Calculated properties

Cd3ZnS4 (space group Pmm2)
functional: vdW-DF-cx
calculated band gap: 1.3 eV

ordered Sn0.25Si0.375Ge0.375 (space group Cm)
functional: GFN1-xTB (tight binding)
VRH shear modulus G: 28.52 GPa
Hill Young's modulus E_H: 75.14 GPa
maximum phonon frequency at Γ (simulation cell): 362.9 1/cm
E_mix (ref. SnSi3 and SnGe3, both Imm2): -65.08 meV per atom
Poisson's ratio (Voigt–Reuss–Hill average): 0.317
estimated Vickers hardness (empirical correlation): 4.307 GPa